DFT results

zinc-blende Si0.5Ge0.5 [No. 216]; PET-OMAD-S (machine-learned potential); highest zone-centre vibration of the computed cell 402.6 cm⁻¹; energy of mixing from Ge and Si in the Fd-3m structure 11.48 meV/atom
Zn4TiSiO8 [No. 216]; DFT-PBEsol; highest zone-centre vibration of the computed cell 777.8 cm⁻¹; Poisson's ratio (Hill average) 0.355; longitudinal speed of sound in a polycrystal 7.029 km/s; transverse speed of sound in a polycrystal 3.330 km/s; elastic Debye temperature 514.7 K
ordered Na0.25Li0.75F [No. 221]; DFT-PBE; highest zone-centre vibration of the computed cell 442.0 cm⁻¹; energy of mixing from LiF and NaF in the Fm-3m structure 64.60 meV/atom
molybdic oxide [No. 166]; PET-OMAD-S (machine-learned potential); highest zone-centre vibration of the computed cell 967.9 cm⁻¹
Rb4Al3GaO8 [No. 115]; SevenNet-0+D3(BJ) (machine-learned potential); highest zone-centre vibration of the computed cell 959.6 cm⁻¹
3C-SiC [F-43m]; DFT-PBE; highest zone-centre vibration of the computed cell 802.6 cm⁻¹
ordered Cd0.25Hg0.75Te [No. 215]; DFT-PBE; highest zone-centre vibration of the computed cell 134.2 cm⁻¹; energy of mixing from HgTe and CdTe in the F-43m structure 1.941 meV/atom
Al2ZrO5 [No. 63]; SevenNet-0 (machine-learned potential); highest zone-centre vibration of the computed cell 824.3 cm⁻¹
ordered Al0.75Ga0.25As [No. 215]; DFT-r2SCAN; highest zone-centre vibration of the computed cell 381.2 cm⁻¹
Na4TiSnO6 [No. 5]; DFT-PBEsol; highest zone-centre vibration of the computed cell 603.0 cm⁻¹; energy of mixing from Na2TiO3 and Na2SnO3 in the C2/c structure 23.36 meV/atom
3C-germanium carbide; LAK; highest zone-centre vibration of the computed cell 756.2 cm⁻¹
magnesium aluminium oxide spinel; DFT-PBE; highest zone-centre vibration of the computed cell 735.4 cm⁻¹